When the (112̄0) Ga₂Fe₆B surface (No. 189) (top layer Fe, then 2 Fe and, on the other side, top layer Fe, then 2 Fe and Ga₂B) is calculated with r2SCAN, the surface energy averaged over both terminations is 2.04 J/m2 and the mean direction-averaged surface stress (tensile positive) is 2.7 N/m.